{"compound": "Ca5Ge5Si2", "space_group": "C2/m", "method": "r2SCAN meta-GGA", "plasma frequency [eV]": 2.93, "rms Fermi velocity [×10⁵ m/s]": 4.48, "resistivity times mean free path [×10⁻¹⁶ Ω m²]": 27.7, "lowest plasma frequency [eV]": 1.89, "highest plasma frequency [eV]": 3.35, "resistivity times mean free path along best axis [×10⁻¹⁶ Ω m²]": 21.1}
{"compound": "C12H12N10O10S2Zn", "space_group": "P-1", "method": "r2SCAN+rVV10", "shear modulus [GPa]": 7.8, "Young's modulus [GPa]": 20.4, "Poisson ratio": 0.31, "density [g/cm³]": 1.95, "hydrostatic bulk modulus [GPa]": 16.2, "universal anisotropy index": 2.2}
{"compound": "Pt2Cu5Au2", "space_group": "C2/m, #12", "method": "r2SCAN meta-GGA", "interband ε2 (0.5 eV)": 66, "interband ε2 (0.75 eV)": 41, "interband ε2 (1 eV)": 28, "interband ε2 (1.25 eV)": 25, "interband ε2 (1.5 eV)": 23, "interband ε2 (2 eV)": 17}
{"compound": "Zr3NiIr2Ga2Al", "space_group": "Amm2", "method": "r2SCAN meta-GGA", "absorption of a small sphere in water (400 to 700 nm) [μm²/μm³]": 12, "absorption of a small sphere in water (700 to 1350 nm) [μm²/μm³]": 4.2}
{"compound": "C8H7Co2O6P", "space_group": "Cc", "method": "r2SCAN+rVV10", "elastic constant (C46) [GPa]": 0.2}
{"compound": "VNi6Rh2", "space_group": "C2/m, #12", "method": "r2SCAN meta-GGA", "electrons per atom (filled shells, V 3d)": 3.8, "band centre from the Fermi level (filled shells, V 3d) [eV]": -2.68, "electrons per atom (filled shells, Ni 3d)": 8.8, "band centre from the Fermi level (filled shells, Ni 3d) [eV]": -2.19, "electrons per atom (filled shells, Rh 4d)": 8.3, "band centre from the Fermi level (filled shells, Rh 4d) [eV]": -3.26}
{"compound": "β-diiron trioxide", "method": "r2SCAN+U", "mean Bader charge (Fe) [e]": 1.92, "mean Bader charge (O) [e]": -1.28}
{"compound": "RaMoN3", "space_group": "C2/m, #12", "method": "r2SCAN shifted to the HSE06 gap", "refractive index at long wavelengths": 3.05, "electronic permittivity": 9.29, "refractive index at 589 nm": 3.18, "birefringence at long wavelengths": 1.021, "birefringence at 589 nm": 1.477, "onset of direct absorption at 1 per μm [eV]": 1.36}
{"compound": "Y12Rh6In", "space_group": "Im-3, #204", "method": "r2SCAN meta-GGA", "interband ε2 (3 eV)": 11, "interband ε2 (5 eV)": 7.0}
{"compound": "FeAlF6", "space_group": "P-31c, #163", "method": "r2SCAN+U", "energy above hull [meV/atom]": 30, "density [g/cm³]": 3.71}
{"compound": "Zr3Rh2Au3", "space_group": "P-62m, #189", "method": "r2SCAN meta-GGA", "mean Bader basin volume (Zr) [Å³]": 13.3, "mean Bader basin volume (Rh) [Å³]": 19.6, "mean Bader basin volume (Au) [Å³]": 22.8}
{"compound": "Hf2CoGa", "space_group": "P21/m, #11", "method": "r2SCAN meta-GGA", "quadrupole coupling size (Ga) [MHz]": 32.9, "highest NQR line (Ga) [MHz]": 16.7}
{"compound": "CeZnB5O10", "space_group": "P21/c, #14", "method": "HSE06 hybrid DFT", "calculated band gap [eV]": 4.7}
{"compound": "NiSbP", "space_group": "P21/c, #14", "method": "r2SCAN meta-GGA", "formation energy [eV per atom]": -0.3}
{"compound": "Y8MgAg2", "space_group": "C2/m", "method": "r2SCAN meta-GGA", "states at the Fermi level per eV per atom of its element (Y 4d)": 0.76, "states at the Fermi level per eV per atom of its element (Ag 4d)": 0.045}
{"compound": "VIr2Pd", "space_group": "Ama2, #40", "method": "r2SCAN meta-GGA", "colour CIELAB (L*)": 86, "colour CIELAB (a*)": -1, "colour CIELAB (b*)": -2, "colour CIELAB (C*)": 2}